Simulation summary

[r²SCAN] Au12Zn3Cu [Im-3m], -1.2% biaxial strain in the (001) plane (remark: doubtful: the k-mesh, or the interpolation on it, may be too coarse): density of states within about 0.4 eV of the Fermi level = 0.306 states/eV per atom
[r²SCAN] Cr3La2Si [P63/mmc], at the lattice parameters of U2Cr3Si: density of states within about 0.4 eV of the Fermi level = 1.075 states/eV per atom
[rVV10] Sn4NbS6Se4 [P3m1], shear strain of +1.2% between the [11-20] and [1-100] directions: density of states within about 0.4 eV of the Fermi level = 0.230 states/eV per atom, energy relative to the unstrained cell = 0.437 meV/atom, shear stress = 0.481 GPa
[HSE] Ni17La2 [R-3m], at the lattice parameters of La2Fe17: density of states within about 0.4 eV of the Fermi level = 0.386 states/eV per atom, spin polarisation near the Fermi level = -32.23 %, largest spin moment on one atom = 0.933 μB
[r2SCAN+SOC] AlZnAg2Te4 [Ama2]: density of states within about 0.4 eV of the Fermi level = 0.320 states/eV per atom
[rVV10] Nb4WSe10 [R3m], +1.5% biaxial strain in the (0001) plane: density of states within about 0.4 eV of the Fermi level = 0.636 states/eV per atom, energy relative to the unstrained cell = 5.376 meV/atom, mean in-plane stress, positive in tension = 2.537 GPa
[GGA-PBEsol] Ni4BaO8 [R-3m]: density of states within about 0.4 eV of the Fermi level = 0.662 states/eV per atom, spin polarisation near the Fermi level = 54.07 %, largest spin moment on one atom = 0.723 μB
[HISS] WCo4NiSi9 [R3m], -1.2% uniaxial strain along [1-100]: density of states within about 0.4 eV of the Fermi level = 0.220 states/eV per atom
[MS-PBEl] Sn7Fe5 [I4mm]: density of states within about 0.4 eV of the Fermi level = 0.592 states/eV per atom, spin polarisation near the Fermi level = -16.66 %, largest spin moment on one atom = 2.472 μB
[r²SCAN] HgCdSe2 [P4/mmm]: density of states within about 0.4 eV of the Fermi level = 0.383 states/eV per atom
[HSE] Al10NiCo3Ti2 [Amm2], ε_[010] = -1.6%, uniaxial: density of states within about 0.4 eV of the Fermi level = 0.277 states/eV per atom, energy relative to the unstrained cell = 3.186 meV/atom, uniaxial stress, positive in tension = -4.825 GPa
[DFT-LDA] TaZrHfTiSe8 [Cm], 4 GPa: density of states within about 0.4 eV of the Fermi level = 0.365 states/eV per atom
[rev-vdW-DF2] HfWS2Te2 [P-3m1], at the lattice parameters of WMoS2Te2: density of states within about 0.4 eV of the Fermi level = 0.501 states/eV per atom
[BEEF-vdW] Lu2Co3NiSi4 [Ibam], Ibam order with 25% unlike pairs: density of states within about 0.4 eV of the Fermi level = 0.623 states/eV per atom
[DFT-LDA] SnCrCs4Br12 [R-3m]: density of states within about 0.4 eV of the Fermi level = 0.668 states/eV per atom, spin polarisation near the Fermi level = 33.88 %, largest spin moment on one atom = 2.145 μB
[r²SCAN] Sc6TeS4 [C2/m]: density of states within about 0.4 eV of the Fermi level = 0.572 states/eV per atom
[HSE] indium monoantimonide (InSb) [Cmcm], (100)-plane biaxial strain: +2%: density of states within about 0.4 eV of the Fermi level = 0.332 states/eV per atom
[GGA-PBEsol] GaAlIn2Ni12 [I4/mmm], (001)-plane biaxial strain: -2.4%: density of states within about 0.4 eV of the Fermi level = 1.038 states/eV per atom, spin polarisation near the Fermi level = -24.05 %, largest spin moment on one atom = 0.296 μB, energy relative to the unstrained cell = 9.364 meV/atom, mean in-plane stress, positive in tension = -5.363 GPa
[HSE] CoNb15 [Cmmm]: density of states within about 0.4 eV of the Fermi level = 0.961 states/eV per atom
[GGA-PBEsol] Ga8Mn3Hf [P3m1]: density of states within about 0.4 eV of the Fermi level = 0.475 states/eV per atom, spin polarisation near the Fermi level = -1.42 %, largest spin moment on one atom = 3.287 μB
[r²SCAN] NiIr3Si2 [Fmmm]: density of states within about 0.4 eV of the Fermi level = 0.585 states/eV per atom, energy relative to the P-4m2 order = 12.24 meV/atom
[rVV10] C18H10F2N2O4 [P-1]: density of states within about 0.4 eV of the Fermi level = 0.091 states/eV per atom
[MVS] Pd9VTa2 [P4/mmm]: density of states within about 0.4 eV of the Fermi level = 0.824 states/eV per atom, spin polarisation near the Fermi level = 56.14 %, largest spin moment on one atom = 2.408 μB
[mBEEF] Mo2VSi3C6 [P3m1]: density of states within about 0.4 eV of the Fermi level = 0.298 states/eV per atom
[r2SCAN+D3(BJ)] TaSn2Pt2S10 [C2/m]: density of states within about 0.4 eV of the Fermi level = 0.266 states/eV per atom
[r²SCAN] Y3Pd2Al7 [R-3m], -1% uniaxial strain along [0001]: density of states within about 0.4 eV of the Fermi level = 0.451 states/eV per atom, energy relative to the unstrained cell = 1.129 meV/atom, uniaxial stress, positive in tension = -1.796 GPa
[MS2] Ta3NaRb2Se9 [P-3m1]: density of states within about 0.4 eV of the Fermi level = 0.362 states/eV per atom
[BEEF-vdW] CdZn4Mg6Si [Cmmm] (remark: doubtful): density of states within about 0.4 eV of the Fermi level = 0.322 states/eV per atom
[r²SCAN] In6AsS4 [Cmcm] (remark: doubtful: it relaxed to a cell whose proportions differ from the given one's by over 8%): density of states within about 0.4 eV of the Fermi level = 0.222 states/eV per atom
[PBEsol+SOC] Al3Cr [I4/mmm]: density of states within about 0.4 eV of the Fermi level = 0.462 states/eV per atom, largest spin moment on one atom = 2.021 μB, largest orbital moment on one atom, in size = 0.010 μB
[r²SCAN] Sn6AuAg2Ni3Pd3 [R3]: density of states within about 0.4 eV of the Fermi level = 0.334 states/eV per atom
[GFN1-xTB (tight binding)] Pt4SnS7Se3 [P3m1] (remark: doubtful: it relaxed to a cell whose proportions differ from the given one's by over 8%): density of states within about 0.4 eV of the Fermi level = 0.372 states/eV per atom